Computed values

Cu$_2$HgSiSeS$_2$Te [No. 8] (+1% uniaxial deformation along [001]) was studied in r2SCAN+D3(BJ)+SOC (remark: doubtful), where its orientationally averaged effective hole mass (harmonic average) equals 0.816 m_0.

SnPb4Se4Te [R3m] was studied in r2SCAN+rVV10 (remark: doubtful), where its orientationally averaged effective hole mass (harmonic average) equals 0.108 m_0.

Rb$_2$LiNF$_6$ [No. 225] was studied in r2SCAN+rVV10 (remark: doubtful), where its orientationally averaged effective hole mass (harmonic average) equals 3.581 m_0.

Within DFT-r2SCAN, Ca$_3$MgGe$_4$O$_{12}$ [No. 6] is found to have an orientationally averaged effective hole mass (harmonic average) of 2.566 m_0.

Cs4K2SbP [P-6m2] was studied in SCAN (remark: doubtful), where its orientationally averaged effective hole mass (harmonic average) equals 1.501 m_0.

defect chalcopyrite HgGa$_2$Se$_4$ [No. 82] was studied in DFT-PBEsol, where its orientationally averaged effective hole mass (harmonic average) equals 0.213 m_0.

GaSe$_2$ (gallium selenide) [No. 1] (+1.6% uniaxial deformation along [100]) was studied in DFT-r2SCAN, where its orientationally averaged effective hole mass (harmonic average) equals 1.557 m_0, its strain-induced change in total energy equals 1.474 meV atom⁻¹ and its uniaxial stress (tension positive) equals 1.171 GPa.

SrMg3PbN4 [Cm] (uniaxial [001] strain of +3%) was studied in DFT-r2SCAN (remark: doubtful), where its orientationally averaged effective hole mass (harmonic average) equals 0.615 m_0.

Within DFT (LDA), SrW$_2$S$_6$ (strontium tungsten sulfide) [No. 12] (remark: doubtful) is found to have an orientationally averaged effective hole mass (harmonic average) of 0.568 m_0.

Within DFT-HSE06, Mg$_2$YSbO$_6$ [No. 146] (shear strain of +2.4% between the [0001] and [1$\bar{1}$00] directions) (remark: doubtful) is found to have an orientationally averaged effective hole mass (harmonic average) of 3.347 m_0.

Within DFT (LDA), C$_6$H$_2$Br$_2$N$_2$O [No. 19] (pressure: 4 GPa) is found to have an orientationally averaged effective hole mass (harmonic average) of 4.176 m_0.

SrZnC2O6 [R-3] was studied in r2SCAN+D3(BJ)-ATM, where its orientationally averaged effective hole mass (harmonic average) equals 2.694 m_0.

Within rVV10, fcc Ar [No. 225] (remark: doubtful) is found to have an orientationally averaged effective hole mass (harmonic average) of 2.306 m_0.

Within r2SCAN+D4, C$_4$H$_5$N$_3$O$_5$ [No. 2] (-3.6% (001) biaxial strain, out-of-plane dimension fixed) (remark: doubtful) is found to have an orientationally averaged effective hole mass (harmonic average) of 3.782 m_0.

Within DFT (LDA), TeBr [No. 2] (cell parameters taken from TeI) is found to have an orientationally averaged effective hole mass (harmonic average) of 2.220 m_0.

Within mBJ, coesite (SiO$_2$) (+2% (100) biaxial strain, out-of-plane dimension fixed) is found to have an orientationally averaged effective hole mass (harmonic average) of 3.930 m_0.